| Formula | Space group | Case | Method | Remark | Result |
|---|---|---|---|---|---|
| Cl loss from adsorbed Si<sub>2</sub>Cl<sub>6</sub> to give SiCl<sub>2</sub>SiCl<sub>3</sub>* and Cl* on the Co/Si termination of CoSi(100) after preadsorption of 2.6 CH<sub>2</sub>CHCH<sub>2</sub>/nm² | - | 1.17 nm² cell | harmonic transition-state theory on r2SCAN+rVV10//rev-vdW-DF2 | the same calculation in rev-vdW-DF2 missed its lab check on clean surfaces' barriers; it may split as it lands; the slab's lower magnetic state isn't used; may be too fast, as any rise to the separated fragments isn't counted | decadic logarithm of the forward rate coefficient in s⁻¹ at 200 °C 9.4; decadic logarithm of the forward rate coefficient in s⁻¹ at 300 °C 10.0; decadic logarithm of the forward rate coefficient in s⁻¹ at 400 °C 10.4 |
| bond scission in adsorbed Si<sub>2</sub>Cl<sub>6</sub> yielding SiCl<sub>2</sub>SiCl<sub>3</sub>* + Cl* on the Si/Ti-terminated (131) plane of the C54 polymorph of TiSi<sub>2</sub> (Miller indices for a < b < c) | - | - | rev-vdW-DF2 | this method missed its lab check; the saddle is mainly another motion than the bond's breaking | activation energy (E<sub>a</sub>) relative to the adsorbed reactant state 0.12 eV; energy of the activated complex relative to the reactant in the gas phase -1.04 eV |
| β-Ga2O3 | C2/m | Fe on Ga's site next to Zn on Ga's site, in its lowest form at each charge | r2SCAN | the supercell may bias an open shell's anisotropy; not checked against measurements | slope of defect formation energy vs. (001) biaxial tensile strain, charge state -1, Fermi level at VBM -79 meV/%; strain derivative of the defect formation energy under uniaxial tension along [100], charge state -1, Fermi level at the VBM -23 meV/% |
| gas-phase formation of Re(SiCl<sub>3</sub>)F<sub>5</sub> and HF from ReF<sub>6</sub> and SiHCl<sub>3</sub> by silylation | - | - | ωB97M-V//ωB97X-D3(BJ) | not checked against measurements; strong spin-orbit coupling is left out | enthalpy change of the reaction at 298 K 59.1 kJ mol⁻¹; Gibbs free energy change for the reaction at 100 °C and 1 bar 62.5 kJ mol⁻¹; Gibbs free energy change for the reaction at 200 °C and 1 bar 64.3 kJ mol⁻¹; Gibbs free energy change for the reaction at 300 °C and 1 bar 66.0 kJ mol⁻¹; Gibbs free energy change for the reaction at 400 °C and 1 bar 67.8 kJ mol⁻¹ |
| amorphous InGaZnO_x (In/Ga/Zn molar ratio 1/2/1) | - | O atom (bonded to 1 In, 1 Ga and 1 Zn; 3.52 Å from the defect) at interstitial H (charge +1; as a hydroxyl; nearest metals Ga at 2.4 Å, Ga at 2.5 Å, In at 2.6 Å, Ga at 2.7 Å and In at 3.0 Å) | r2SCAN | not checked against measurements; a learned potential made the glass; without the cell's charged background, about 0.2 eV higher per unit of positive charge; with the core hole its sign may differ | O 1s binding energy shift in the initial-state approximation, relative to the O mean in the pristine film 0.13 eV; initial-state O 1s core-level binding energy shift relative to the same atom in the defect-free structure 0.04 eV |
| gas-phase dissociative electron attachment e⁻ + SiCl3(NEtMe) → SiCl2(NEtMe)⁻ + Cl | - | - | CCSD(T)//ωB97X-D3(BJ) | not checked against measurements | thermodynamic threshold energy at 0 K 2.44 eV |
| a-GaZnO (Ga:Zn = 5:1) | - | O atom (bonded to 2 Ga and 1 Zn; 3.65 Å from the defect) at an O vacancy (charge 0; the missing O was bonded to 3 Ga; nearest metals Ga at 1.2 Å, Ga at 1.7 Å, Ga at 2.6 Å, Ga at 3.1 Å and Ga at 3.1 Å) | r2SCAN | such values missed their lab check; a learned potential made the glass; includes a lasting rearrangement of the glass | ¹⁷O quadrupolar coupling constant C_Q 5.36 MHz; electric-field-gradient (EFG) asymmetry η 0.36 |
| carbon | Fd-3m | substitutional molybdenum impurity, charge +1, spin 1/2, about C2v symmetry, nucleus: Mo with 12 C at 1.85 to 2.57 Å, part of the defect and with the most spin | HSE06 | transition-metal guests' couplings missed their lab check; the orbital term is left out, and may be large | isotropic hyperfine coupling constant a<sub>iso</sub> of ⁹⁵Mo 58.1 MHz; anisotropic ⁹⁵Mo hyperfine constant b (A∥ = a + 2b) 29.0 MHz |
| the reaction CH3OH* → CH2OH* + H* on Mo(110) precovered with 8.9 Cl per nm² | - | 1.12 nm² cell | r2SCAN+rVV10//rev-vdW-DF2 | the same calculation in rev-vdW-DF2 missed its lab check on clean surfaces' barriers; the layer rearranges into a higher form than its reference, and a lower one may exist; it binds differently on the clean surface | TS energy shift, covered minus clean surface, gas-referenced 1.43 eV |
| gaseous GaH2(OEt) | - | name: ethoxodihydridogallium | binary-encounter-Bethe (BEB) theory on G0W0 levels//ωB97X-D3(BJ) | this method missed its lab check | maximum total electron ionization cross section σ<sub>max</sub> 11.5 Å² |
| Ta(110) (clean surface) | - | Pt atom (in C8H13Pt; bonded to 3 C, and to 4 Ta of the surface) of reacted Pt(MeCp)Me3 (split into C8H13Pt (on Ta) and CH3 (on Ta)), coverage 0.81 per nm² | RPBE ΔSCF on r2SCAN+rVV10 geometries | not checked against measurements; other products may be lower; less sure for a transition metal in a compound | core-level Pt 4f7/2 binding-energy shift (relative to Pt bonded to 8 C in gaseous Pt(MeCp)Me3, after adding the adsorbate-free surface's work function) -1.75 eV |
| cubic yttrium oxide | - | vanadium substitutional on yttrium, on the Y site with 6 O neighbours at a mean 2.28 Å, net spin 1 μB at charge +1 and 2 μB at charge 0 | HISS | this method missed its lab check | transition level ε(0/+1) measured from the VBM 2.73 eV; transition level ε(0/+1) measured down from the CBM 3.69 eV |
| 4H-silicon carbide | - | scandium substitutional on silicon next to a boron substitutional on silicon, 4H polytype, charge -1, spin 1/2, on the hexagonal site of Si and the quasi-cubic site of Si, about Cs symmetry, nucleus: C with 4 Si at 1.87 to 1.90 Å, 2.81 Å from the atom with the most spin, mean of 2 alike | r2SCAN on HSE06 geometries | in a test radical the isotropic part was over 25% off the all-electron value | A<sub>iso</sub>(¹³C) 19.6 MHz; dipolar part of the ¹³C hyperfine interaction, (A∥ − A<sub>iso</sub>)/2 5.64 MHz |
| aminated monoclinic HfO2(001), with 3.8 bridging NH2 and 3.8 bridging OH per nm² | - | reaction N-H* + AlMe3 → N-AlMe2* + CH4 (first ligand exchange), 1.06 nm² cell | r2SCAN+rVV10 | - | d(Al–N) of the new bond in the product 1.90 angstrom |
| surface reaction CH<sub>3</sub>CH(CH<sub>3</sub>)NCHCHNC(CH<sub>3</sub>)CH<sub>3</sub>_ads → CH<sub>3</sub>C(CH<sub>3</sub>)NCHCH_ads + CH<sub>3</sub>CH(CH<sub>3</sub>)N_ads on Ni<sub>2</sub>Al<sub>3</sub>(10-11), Al termination | - | - | r2SCAN+rVV10//rev-vdW-DF2 | the same calculation in rev-vdW-DF2 missed its lab check | activation energy (E<sub>a</sub>) relative to the adsorbed reactant state 1.23 eV |
| amorphous InGaZnO4 with 6.9 OH per nm² | - | reaction O-SnBr3* + H2O → O-SnBr2(OH)* + HBr (co-reactant's ligand exchange; following O-H* + SnBr4 → O-SnBr3* + HBr; the grafted Sn is bonded to three O of the surface), 1.16 nm² cell | ωB97M-V//r2SCAN+rVV10 | not checked against measurements; one patch of a glass that a learned potential made | reactant adsorption energy (negative if bound) -1.08 eV; reaction energy at the most stable site found, from separated reactants to separated products 0.32 eV |
| gaseous NHF | - | name: fluorohydridonitrogen | binary-encounter-Bethe (BEB) theory on Hartree-Fock orbitals with an ωB97M-V threshold | this method missed its lab check | maximum total electron ionization cross section σ<sub>max</sub> 3.01 Å² |
| MnCl2(10-14) | - | top Mn atom (originally bonded to 5 Cl) carrying 2 OCH3 (the surface has 2 Cl fewer), 1.58 nm² cell | r2SCAN+rVV10 | - | Bader charge q of the manganese atom 1.46 e; total Bader charge on the ligands -1.42 e; Δz of the Mn atom (positive outward) -0.03 angstrom; length of the shortest bond between Mn and a surface atom 2.48 angstrom; number of bonds anchoring the manganese atom to the surface that remain 3 |
| rutile SnO2 | P42/mnm | F on O's site next to Ga on Sn's site, charge +1, spin 1/2, about Cs symmetry, nucleus: Ga with 5 O at 1.89 to 2.18 Å, part of the defect, 2.18 Å from the atom with the most spin | PBEsol on HSE06 geometries | - | C<sub>Q</sub>(⁶⁹Ga) 29.4 MHz; spin-up minus spin-down electron count in the atom's Voronoi cell -0.006 electrons |
| O_i near the Al<sub>2</sub>O<sub>3</sub>/GaN(0001) interface | - | 2.2 Å into the GaN from interface 1, the Ga face, (0001), of GaN against Al2O3, bonded to 4 Ga at charge +2, bonded to 3 Ga at charge -2 | HISS | one site in one model; a metastable level in HSE06; not converged with the cell's size; the same calculation in HSE06 missed its lab check | ε(-1/-2) − E<sub>VBM</sub>, GaN 2.42 eV |
| the second intermediate in the aqueous oxidation of the Ge-Si bond of GeH(SiH3)(OH)-SiH3 (a cluster model of SiGe) by H2O2 with F⁻ | - | 3 further explicit waters, etchant at 1 mol/L, its parts already together, multistep oxidation; at this point: with the bond whole | B3LYP-D4/C-PCM | - | Ge–Si(leaving group) distance 2.401 angstrom |
| TiO<sub>2</sub> in the rutile structure with In on 1 of the Ti sites and F on 1 of the O sites in 16 formula units | - | lowest arrangement found, stress-free, space group Cm | DD-PBE0 on r2SCAN+rVV10 geometries | not checked against measurements | calculated VBM–CBM gap 3.18 eV |
| GaN | P63mc | recoiling N atom, wurtzite structure, bonded to 4 Ga, 192-atom cell at 0 K, kicked along [-1 0.57 0.43 0.55], 33° from pointing at a bonded neighbour, on a line that passes 1.1 Å from the Ga atom 1.6 Å ahead, one trajectory after a recoil of 17.2 eV | HSE06 on r2SCAN geometries | not checked against measurements | stored defect energy after relaxation 8.05 eV |
| V_O defect in the interface region of HfSiO<sub>4</sub> on Si(001) | - | 2.7 Å into the amorphous HfSiO4 from interface 1, the upper (001) face of Si against HfSiO4, at a site bonded to 2 Hf + 1 Si | HISS | one site in one model; a metastable level in HSE06; includes a wider rearrangement of the stack; the same calculation in HSE06 missed its lab check | ε(+1/0) − E<sub>VBM</sub>, Si 0.80 eV |
| amorphous In-Ga-Zn oxide (In:Ga:Zn = 3:1:1) | - | O atom (bonded to 1 In, 2 Ga and 1 Zn; 3.72 Å from the defect) at interstitial H (charge +1; as a hydroxyl; nearest metals Zn at 2.3 Å, Zn at 2.5 Å, In at 2.6 Å, In at 2.8 Å and In at 2.8 Å) | r2SCAN | not checked against measurements; a learned potential made the glass; includes a lasting rearrangement of the glass; without the cell's charged background, about 0.2 eV higher per unit of positive charge; with the core hole its sign may differ | O 1s binding energy shift in the initial-state approximation, relative to the O mean in the pristine film 0.56 eV; initial-state O 1s core-level binding energy shift relative to the same atom in the defect-free structure 0.15 eV |
| interstitial In atom in the vicinity of the a-HfO<sub>2</sub>/a-In<sub>3</sub>GaZn<sub>2</sub>O<sub>8</sub> interface | - | 6.2 Å into the amorphous In3GaZn2O8 from interface 2, bonded to 6 O at charge +3, Fermi level at the VBM of amorphous In3GaZn2O8, against tetragonal In | r2SCAN | one site in one model; includes a wider rearrangement of the stack; the defect moves or rebonds away from this site; not converged with the cell's size; not checked against measurements | defect formation energy in charge state +3 -4.61 eV |
| hydroxylated bixbyite In2O3(111), with 3.4 bridging OH per nm² | - | C atom (in C6H18N3Ti; bonded to 3 H and N; one of 6 alike) of the adsorbed product of the step O-H* + Ti(NMe2)4 → O-Ti(NMe2)3* + HNMe2, coverage 0.56 per nm² | r2SCAN on r2SCAN+rVV10 geometries | the product may have lower forms | net Bader charge of the carbon atom in the ground state 0.29 e; final-state partial charge on C from Bader analysis, including the charge of the core hole -0.81 e; adsorbate's uptake of Bader electrons in response to core ionisation (overstates the charge transfer) 0.18; spread of initial-state C 1s binding-energy shifts over like sites (maximum minus minimum) 0.60 eV |
| Al<sub>2</sub>Se<sub>3</sub> monolayer in the α-In<sub>2</sub>Se<sub>3</sub> structural family | - | uniform polarization reversal at fixed lattice, starting with the fourfold metal below and sixfold above, s is the path length over all atoms | r2SCAN+rVV10 | not checked against measurements | vacuum-to-vacuum electrostatic potential step (top minus bottom, s = 2.14 Å) -0.38 V; vacuum-to-vacuum electrostatic potential step (top minus bottom, s = 2.36 Å) 0.00 V |
| hydroxylated α-cristobalite SiO<sub>2</sub>(101) (single silanols, 4.9 OH/nm²) | - | band of the Si-O stretch of OH bonded to Si (mixed with the bend of OH bonded to Si; motion of the slab's own bonds; 5 modes per cell) at the reacting site before the step O-H* + Ru(EtCp)(dmpd) → O-Ru(EtCp)* + Hdmpd (dmpd = 2,4-dimethylpentadienyl), 1.6 nm² cell | rev-vdW-DF2 | - | average interatomic distance in the bonds that stretch 1.644 angstrom |
| AlH<sub>2</sub>F* on Al/Ru-terminated RuAl(110) | - | - | rev-vdW-DF2 | - | shortest interfacial Al–Ru bond, adsorbate Al to surface Ru 2.43 angstrom; shortest Al_ads–Al_surf distance 2.90 angstrom; shortest interfacial H–Ru bond, adsorbate H to surface Ru 1.67 angstrom; Al-F bond length of the adsorbed species 1.66 angstrom; length of the longest Al-H bond within the adsorbed species 2.00 angstrom |
| Pt<sub>2</sub>Al<sub>3</sub> intermetallic | P-3m1 | freestanding (0001) thin film (t = 1.04 nm), 10 atomic layers, both faces Al-terminated and cut 0.97 Å above the next Pt layer | RPBE on rescaled r2SCAN geometries | not checked against measurements | per-atom excess energy E<sub>exc</sub> vs. bulk (0 K) 0.261 eV atom⁻¹; effective surface energy γ<sub>eff</sub> at 0 K (excess energy per nominal area) 1.33 J/m^2 |
| a-GaZnO (Ga:Zn = 1:2) | - | O atom (neighbours Ga at 1.95 Å (which has 4 O), Ga at 1.95 Å (4 O), Ga at 1.97 Å (3 O), Zn at 2.20 Å (4 O); 2.59 Å from the defect) at an O vacancy (charge 0; the missing O was bonded to 2 Ga and 2 Zn; nearest metals Ga at 1.6 Å, Ga at 1.7 Å, Zn at 2.6 Å, Zn at 2.8 Å and Zn at 3.3 Å), 1 eV broadening, energy scale calibrated to ZnO's measured peak | r2SCAN with half a core hole | not checked against measurements; a learned potential made the glass; includes a lasting rearrangement of the glass | maximum cross section σ<sub>max</sub> of the sole O K-edge absorption peak 1.59 Mb |